1. Ta(NH<sub>2</sub>)<sub>2</sub>⁻ + NH<sub>2</sub> channel of dissociative attachment to Ta(NH<sub>2</sub>)<sub>3</sub> in the gas phase: r2SCAN-D4//ωB97X-D3(BJ) (remark: not checked against measurements) thermochemical threshold E<sub>th</sub>(0 K) 3.99 eV
2. gas-phase dissociative ionization e⁻ + AlH(OEt) → AlH⁺ + OEt + 2 e⁻: r2SCAN-D4//ωB97X-D3(BJ) (remark: not checked against measurements; a structure keeps a stray imaginary mode) thermochemical threshold E<sub>th</sub>(0 K) 11.55 eV
3. gas-phase dissociative ionization e⁻ + GaMe2(hfac) → GaMe2⁺ + hfac + 2 e⁻, hfac: hexafluoroacetylacetonato: B2GP-PLYP-D3(BJ)//ωB97X-D3(BJ) (remark: not checked against measurements) thermochemical threshold E<sub>th</sub>(0 K) 11.02 eV
4. H⁺ fragment ion production via e⁻ + P(O)H → PO + H⁺ + 2e⁻ in the gas phase: ωB97M-V//ωB97X-D3(BJ) (remark: not checked against measurements) thermochemical threshold E<sub>th</sub>(0 K) 16.26 eV
5. gas-phase ion-pair formation e⁻ + Ru(Me-amd)2 → Ru(Me-amd)⁺ + Me-amd⁻ + e⁻, Me-amd: N,N'-dimethylacetamidinato: r2SCAN-D4//ωB97X-D3(BJ) (remark: not checked against measurements) thermochemical threshold E<sub>th</sub>(0 K) 8.50 eV
6. gas-phase ion-pair formation e⁻ + AlCl2(NMe3) → AlCl(NMe3)⁺ + Cl⁻ + e⁻: r2SCAN-D4//ωB97X-D3(BJ) (remark: not checked against measurements) thermochemical threshold E<sub>th</sub>(0 K) 7.12 eV
7. gas-phase dissociative electron attachment e⁻ + TiPhCl3 → TiPhCl2⁻ + Cl: PBE0-D3(BJ)//ωB97X-D3(BJ) (remark: not checked against measurements) thermochemical threshold E<sub>th</sub>(0 K) 2.35 eV
8. electron-impact cracking of MnOF<sub>2</sub> gas to MnOF⁺ + F + 2e⁻: CCSD(T)//ωB97X-D3(BJ) (remark: not checked against measurements; some of this molecule's thresholds have a large triples correction; spin-contaminated) thermochemical threshold E<sub>th</sub>(0 K) 14.60 eV
9. gas-phase dissociative electron attachment e⁻ + BH(NEt2) → B(NEt2) + H⁻: r2SCAN-D4//ωB97X-D3(BJ) (remark: not checked against measurements) thermochemical threshold E<sub>th</sub>(0 K) 2.56 eV
10. gas-phase ion-pair formation e⁻ + SnCl2(py) → SnCl2⁻ + pyridine⁺ + e⁻, py: pyridine: PBE0-D3(BJ)//ωB97X-D3(BJ) (remark: not checked against measurements) thermochemical threshold E<sub>th</sub>(0 K) 8.34 eV
11. gas-phase dissociative electron attachment e⁻ + GeH(vinyl) → Ge(vinyl)⁻ + H: PBE0-D3(BJ)//ωB97X-D3(BJ) (remark: not checked against measurements) thermochemical threshold E<sub>th</sub>(0 K) 1.70 eV
12. gas-phase reaction e + P(SH)<sub>3</sub> → SH⁺ + P(SH)<sub>2</sub> + 2e: CCSD(T)//ωB97X-D3(BJ) (remark: not checked against measurements) thermochemical threshold E<sub>th</sub>(0 K) 12.91 eV
13. gas-phase dissociative ionization e⁻ + Si(allyl)(OMe)3 → Si(allyl)(OMe)2 + OCH3⁺ (rearranged) + 2 e⁻: PBE0-D3(BJ)//ωB97X-D3(BJ) (remark: not checked against measurements) thermochemical threshold E<sub>th</sub>(0 K) 12.06 eV
14. gas-phase dissociative ionization e⁻ + SnCl4(NHMe2) → SnCl3(NHMe2) + Cl⁺ + 2 e⁻: ωB97M-V//ωB97X-D3(BJ) (remark: not checked against measurements) thermochemical threshold E<sub>th</sub>(0 K) 16.37 eV
15. gas-phase dissociative electron attachment e⁻ + AlBr3(NCMe) → AlBr3⁻ + MeCN, NCMe: acetonitrile: ωB97M-V//ωB97X-D3(BJ) (remark: not checked against measurements) thermochemical threshold E<sub>th</sub>(0 K) -0.26 eV
16. the gas-phase dissociative ionization e⁻ + InMe2(OH) → InMe2⁺ + OH + 2 e⁻: ωB97M-V//ωB97X-D3(BJ) (remark: not checked against measurements) thermochemical threshold E<sub>th</sub>(0 K) 9.81 eV